Computed values

the gas-phase dissociation SiCl2(OMe2) → SiCl(OMe2) + Cl
functional: ωB97M-V//ωB97X-D3(BJ)
remark: not checked against measurements
dissociation energy at 0 K: 4.54 eV

costibite (CoSbS), r2SCAN-optimized geometry with lattice parameters a < b < c
functional: DFT (r2SCAN)
remark: its Fermi surface is small, so slight doping could change this greatly; it has a gap, or nearly one, in some functional, so may be no metal
mean Fermi velocity vF: 1.78 ×10⁵ m/s

an isolated pair of neutral Mo and I atoms, lowest electronic state found, relative to the separate atoms
functional: scalar-relativistic LDA
remark: not checked against measurements
interaction potential at an internuclear distance of 0.8 Å: 628.2 eV
interaction potential at an internuclear distance of 0.9 Å: 398.9 eV
interaction potential at an internuclear distance of 1 Å: 261.8 eV
interaction potential at an internuclear distance of 1.1 Å: 174.2 eV
interaction potential at an internuclear distance of 1.2 Å: 116.3 eV
interaction potential at an internuclear distance of 1.3 Å: 77.85 eV

SiH₄(ad) + F(ad) → SiH₃(ad) + HF(ad) on RhSi(011) (MnP prototype, Si termination, b < a < c)
functional: optB88-vdW//rev-vdW-DF2
remark: not checked against measurements
reaction energy for separately adsorbed reactants and products: 0.70 eV

cubic NiSi₂ (space group Fm3̄m), decohesion between adjacent (111) planes, CaF2 prototype, two Si-terminated surfaces, initial interplanar distance 1.55 Å at the cleavage plane
functional: DFT (r2SCAN)
traction at a rigid opening displacement of 1.05 Å: 9.60 GPa
traction at a rigid opening displacement of 1.4 Å: 4.74 GPa
traction at a rigid opening displacement of 1.9 Å: 2.48 GPa
traction at a rigid opening displacement of 2.6 Å: 1.00 GPa
traction at a rigid opening displacement of 3.6 Å: 0.42 GPa

orthorhombic TiP₂ (space group Pnma), structure optimized with r2SCAN, axes chosen so that c > a > b
functional: DFT-PBEsol
mean Fermi velocity vF: 3.63 ×10⁵ m/s

gas-phase dissociative electron attachment e⁻ + ZnMe(NHMe) → Zn(NHMe)⁻ + CH3
functional: r2SCAN-D4//ωB97X-D3(BJ)
remark: not checked against measurements
Eth (thermochemical, 0 K): 1.84 eV

the gas-phase oxidative addition Ru(dmbd)(CO)2 + H2 → RuH2(dmbd)(CO)2, dmbd: 2,3-dimethylbutadiene
functional: ωB97X-D3(BJ)
remark: a species has a lower, rearranged form; the path may end in a higher isomer of the product
Hirshfeld charge on Ru in the product: 0.27 e